{"formula": "tantalum pentoxide", "sg": "Cmmm, #65", "case": "Mo_Ta center, 1/8 substitution", "xc": "PW91", "net spin moment of the cell [μB]": 1, "largest spin moment on one atom [μB]": 0.742}
{"formula": "Cd3S2Se", "sg": "Imm2", "case": "(010) surface, 12.6 Å film", "xc": "Stillinger-Weber (force field)", "surface energy [J/m2]": 0.9}